Crystal, Space group, Case, Theory, Remark, Result
"TiSi2(001) (Strukturbericht C54, clean surface)", -, "C atom (bonded to 3 H and N; one of 3 alike) of intact adsorbed NMe3, adsorption density 0.64 nm⁻²", r2SCAN ΔSCF on r2SCAN+rVV10 geometries, "its lab check passed, but had no case like this; the thin slab distorts; the surface is metastable, as it has a lower form", carbon 1s electron binding energy below the Fermi level after calibration against a single experimental peak 286.32 eV
reaction in which H2PO4⁻ helps water split the Si–N bond of the silicon nitride model fragment Si(OH)3-NHSiH3 in an aqueous medium, -, "3 additional explicit H₂O, etchant at 1 mol L⁻¹, associative reaction path", r2SCAN-D4/SMD//B3LYP-D4, this method missed its lab check; ωB97M-V's Si-N barriers are far below those from measured etch rates, Gibbs free energy barrier at 25 °C (largest rise from the reactants or any preceding minimum) 47.5 kJ/mol; log10(k_Eyring/s⁻¹) per bond at 25 °C with 1 mol/L etchant 4.5
"hydroxylated α-cristobalite SiO2(101) (single silanols, 4.9 OH/nm²)", -, "N atom (in F4H2NW; bonded to 2 H and W) of the adsorbed product of the step O-WF5* + NH3 → O-WF4(NH2)* + HF (earlier: WF6 binds at O-H and loses F as HF), adsorption density 0.61 nm⁻²", r2SCAN on r2SCAN+rVV10 geometries, the product may have lower forms, "ground-state Bader charge of N -1.21 e; atoms-in-molecules (AIM) charge on N with the core vacancy present and its charge counted -1.23 e; number of electrons gained by the adsorbate on core-hole formation from Bader analysis, which overestimates the charge transfer 0.17"
"β-Si3N4(0001) surface bearing 6.0 OH and 6.0 NH per nm², with adsorbed SF6", -, "adsorbed as the whole molecule, 0.67 per square nanometre", r2SCAN+rVV10, "the surface is metastable, as it has a lower form", "d_min(F_ads···H_surf), nonbonded 2.45 Å; largest change in sulfur-fluorine bond length on adsorption 0.019 Å"
Mo4 adsorbed on the fluorinated α-Al2O3(0001) surface with 15.3 bridging F atoms per nm², -, "putative global minimum, unreacted with the surface", r2SCAN+rVV10, this method missed its lab check, "−E_form per atom of the adsorbed cluster, relative to isolated adatoms (positive = stable) 1.87 eV; energy to remove one atom from the cluster as an isolated adatom 3.35 eV; formation energy per atom with respect to bulk metal 3.97 eV; per-atom atomisation energy of the adsorbed cluster into gas-phase atoms, leaving the clean slab 2.01 eV; energy required to break up into separate 2- and 2-atom clusters on the surface 2.36 eV"
protonolysis reaction B(CH3)3(g) + HCl(g) → BCl(CH3)2(g) + CH4(g), -, -, ωB97M-V//ωB97X-D3(BJ), -, ΔH_rxn at 298 K -97.1 kJ/mol; reaction free energy ΔG at 100 °C and 1 bar -97.9 kJ/mol; reaction free energy ΔG at 200 °C and 1 bar -98.3 kJ/mol; reaction free energy ΔG at 300 °C and 1 bar -98.7 kJ/mol; reaction free energy ΔG at 400 °C and 1 bar -98.9 kJ/mol
SnCl3 + HCl abstraction channel of the gas-phase H + SnCl4 reaction, -, -, transition-state theory with Eckart tunneling on r2SCAN-D4//ωB97X-D3(BJ), -, log₁₀[k∞(100 °C)/(cm³ molec⁻¹ s⁻¹)] -10.0; log₁₀[k∞(200 °C)/(cm³ molec⁻¹ s⁻¹)] -10.0; log₁₀[k∞(300 °C)/(cm³ molec⁻¹ s⁻¹)] -9.9; log₁₀[k∞(400 °C)/(cm³ molec⁻¹ s⁻¹)] -9.9
Co, Fm-3m, "O-O pair (interstitial O), 108-site supercell, 2.46 Å apart, sharing 2 host neighbours, each O beside 6 Co, parallel moments", PBEsol on rescaled r2SCAN geometries, not checked against measurements, binding energy (positive for attraction) 0.161 eV
3R-MoS2, R3m, Mg on Mo's site, HSE06 hybrid DFT, a lower state may be missing, no-phonon line energy for hole trapping by the defect in charge state -2 0.72 eV; reorganization energy for hole capture by the q = -2 defect 0.02 eV; photoluminescence peak energy for radiative recombination of a valence-band hole with the defect in charge state -2 0.70 eV; emission bandwidth at 300 K for hole capture by a center of charge -2 0.07 eV
a-InGaZnO4 (cooling rate 3 K/ps), -, "O atom (neighbours Ga at 1.86 Å (which has 3 O), Zn at 1.95 Å (4 O), Zn at 2.09 Å (5 O), In at 2.27 Å (6 O); 3.51 Å from the defect) at an O vacancy holding one H (charge 0; as H on metal; the missing O was bonded to 1 In, 1 Ga and 1 Zn; nearest metals Ga at 2.0 Å, In at 2.0 Å, Zn at 2.1 Å, Zn at 2.8 Å and Ga at 3.0 Å)", HSE06 on r2SCAN geometries, a learned potential made the glass; it may ionize in a larger cell; this form is never the stable one in HSE06, s-channel spin population in the atom's projector augmented-wave sphere 0.005 electrons; spin-up minus spin-down p occupancy of the atom's PAW sphere 0.034 electrons
bare Mo(110), -, "reaction [C5H14NSi]* + HfCl4 → Cl* + [C5H14NSi]HfCl3* at a full inhibitor layer of (dimethylamino)trimethylsilane (bound by SiMe3(NMe2) → SiC5H14N* + ½ H2; 2.0 per nm²), 1.54 nm² cell", r2SCAN+rVV10, -, Hf–N distance between the reacting atoms in the transition state 2.23 Å; Hf–Cl distance between the reacting atoms in the transition state 2.74 Å; Cl–Mo distance between the reacting atoms in the transition state 2.78 Å
"N_Mo in MoSi2(110) (tetragonal, Mo/Si termination, site depth 0.1 Å)", -, off-site relaxation of N, r2SCAN+rVV10 on rescaled rev-vdW-DF2 geometries, "the same calculation in rev-vdW-DF2 missed its lab check on pure metals; metastable, as the impurity lies over 1 eV lower away from the site", "substitution energy of N for Mo (N referenced to gas-phase NH3 minus 3/2 H2, Mo to solid Mo) 2.44 eV; seg. energy (ref. like site at depth 4.6 Å, negative favors this site) -3.01 eV"